Computed values

compound & space group & case & theory & remark & result \\
\hline
monoclinic HfO2 & P21/c & Fe on Hf's site, net spin 5 μB at charge -1 and 4 μB at charge -2 & hybrid DFT (HSE06) & such barriers missed their lab check, and real ones can be far lower & Marcus barrier for conduction-band electron capture by the -1 charge state 0.39 eV \\
diamond cubic elemental silicon & Fd$\bar{3}$m & Au-H pair ($\mathrm{Au_{Si}}$–$\mathrm{H_{i}}$), M$_{tot}$ = 2 μ_B at q = 0, M$_{tot}$ = 1 μ_B at q = -1 & hybrid DFT (HSE06) & the spin is unsure; other motions may carry the capture; one vibration describes it poorly; such barriers missed their lab check, and real ones can be far lower & Marcus hole-capture barrier, q = -1 0.28 eV \\